formula	space group	case	functional	remark	smallest-magnitude principal value of the ¹⁷⁷Hf hyperfine tensor [MHz]	intermediate-magnitude principal value of the ¹⁷⁷Hf hyperfine tensor [MHz]	largest-magnitude principal value of the ¹⁷⁷Hf hyperfine tensor [MHz]
monoclinic HfO2	P21/c	(Sn_Hf + C_O) complex, charge +1, spin 1/2, on the O site with 3 Hf at a mean 2.08 Å, about C1 symmetry, nucleus: Hf with 6 O at 2.04 to 2.17 Å and 1 C at 2.33 Å, 2.33 Å from the atom with the most spin	HSE	this charge is never the stable one; the isotropic part lacks core polarization	-3.56	-6.14	26.1